| Crystal | Space group | Case | Method | Remark | Result |
|---|---|---|---|---|---|
| SiO2 on Si(001) (model 3) | - | Si atom (bonded to 1 H at 1.48 Å and 3 Si at 2.31 to 2.33 Å; bonded to the added H; 2.1 Å into the Si from the interface) at a Si vacancy with added 3 H (charge 0; spin moment 1 μB; 3.3 Å into the Si from the interface) in a stack | r2SCAN ΔSCF on HSE06 geometries | atoms' shifts narrowly missed their lab check; one small model of the interface; the mean of any spin-split line; the frozen core made Si's shifts 12% too large in test molecules | Si 2p binding energy minus its mean over interior atoms of the silicon without the defect -0.16 eV |
| SiO2 on (11-20) 4H-SiC | - | Si atom (bonded to 2 O at 1.62 to 1.63 Å and 2 C at 1.79 to 1.89 Å; 2.4 Å from the defect's centre; 0.1 Å into the amorphous SiO2 from the interface) at N on C's site with added H (charge 0; 2.1 Å into the 4H-SiC from the interface) in a stack | r2SCAN ΔSCF on HSE06 geometries | atoms' shifts narrowly missed their lab check; one small model of the interface; the frozen core made Si's shifts 12% too large in test molecules; includes this model's interface dipole | Si 2p core-level shift relative to the mean binding energy inside defect-free 4H-SiC 0.70 eV |
| 4H-SiC | P63mc | O on C's site next to Si on C's site, 4H polytype, charge +2, on the C site with 4 Si at 1.88 to 1.90 Å and the C site with 4 Si at 1.89 Å, atom: Si with 4 Si at 2.14 to 2.18 Å, part of the defect | HSE06 ΔSCF on r2SCAN geometries | such values missed their lab check; the frozen core may make Si's shifts 10 to 20% too large | Si 2p core-level binding energy shift relative to the average over Si sites in the perfect crystal -2.14 eV |
| monoclinic HfO2(001) on amorphous SiO2 | - | Si atom (bonded to 1 F at 1.57 Å and 3 O at 1.61 to 1.67 Å; bonded to the added F; 1.4 Å into the amorphous SiO2 from the interface) at an O vacancy with added 2 F (charge 0; 0.1 Å into the amorphous SiO2 from the interface) in a stack | HSE06 ΔSCF | atoms' shifts narrowly missed their lab check; one small model of the interface; atoms move off their sites; the frozen core made Si's shifts 12% too large in test molecules | ΔBE(Si 2p) vs. the interior mean of defect-free amorphous SiO2 0.37 eV |